ordered Cd0.125Zn0.875Te (P3m1) / HISS / theoretical width of the largest electronic gap close to E_F: 2.248 eV / theoretical occupied-unoccupied gap: 2.248 eV